PBEsol predicts that monoclinic NiPdSn(010) in P2₁/m (9.4 Å thick film) has a work function of 4.6 eV.
PBEsol predicts that monoclinic Ga₇Zr₃(110) in C2/m (7.7 Å thick film) has a work function of 4.1 eV.
HSE06 gives a thin film exposing the (110) face of CV₂ (~7 Å thick, outermost V replaced by Ti) a work function of 2.7 eV.
HISS gives rhombohedral C₂CuNZr₄(11-20) in R-3m (6.6 Å thick film) a work function of 2.8 eV.
HSE06 gives the (100) surface of SrNi2Si2N in I4/mmm (9.5 Å film) a work function of 3.4 eV.
LDA gives the (111) surface of Sc6Al2O in Fm-3m (20.2 Å film) a work function of 4.0 eV.
r2SCAN+SOC predicts that hexagonal AuCuZr(11-20) in P-6m2 (8.9 Å thick film) has a work function of 4.3 eV.
PBEsol predicts that a thin film exposing the (001) face of Ni₃Rh₂ (~13 Å slab cut parallel to the {110} planes of the cubic parent structure) has a work function of 4.9 eV.
r2SCAN+SOC predicts that tetragonal Au₄La(001) in I4/mmm (7.2 Å thick film) has a work function of 3.7 eV.
BEEF-vdW gives monoclinic CoFe₂Se₄(010) in C2/m (5.2 Å thick film) a work function of 5.1 eV.
WC gives the (11-20) surface of BaAuO2 in P63/mmc (6.3 Å film) a work function of 4.3 eV.
HISS+SOC gives a thin film exposing the (010) face of InPd₄Sb₃ (thickness: approx. 11 Å, indexing: ordered cell) (remark: doubtful: the cells may differ in a second way, such as a distortion that only some of them made, so their differences needn't come from the stated change) a work function of 5.0 eV.
r2SCAN gives the (100) surface of YMnPdSi2 in I-4m2 (8.0 Å film) a work function of 4.2 eV.
HSE06 gives cubic AlCoIrMn(110) in F-43m (10.3 Å thick film) (remark: doubtful) a work function of 4.6 eV.
PBEsol gives the (110) surface of V3PdCu in I4mm (8.5 Å film) a work function of 4.8 eV.
TM gives hexagonal AuMg₃Pd₂Sc₃(10-10) in P-62m (6.2 Å thick film) a work function of 3.5 eV.